Formula	Space group	Functional	Result
Ba3MoS6	P-1, triclinic	r2SCAN	total magnetic moment per atom 0.0 μB per atom
La2SI2	R-3m, rhombohedral	rev-vdW-DF2	crystallographic density Dx 5.56 g/cc; energy relative to competing phases -41 meV atom⁻¹; density of states at the Fermi energy 0.31 per eV per atom
Cs3FeI3Br2F	P1	r2SCAN+U	shear modulus of elasticity 2 GPa; E 5 GPa
MnRh3Sb4	P2/m, monoclinic	r2SCAN+rVV10	crystallographic density Dx 9.11 g/cc; energy of cohesion 4.45 eV per atom; density of states at the Fermi energy 0.483 per eV per atom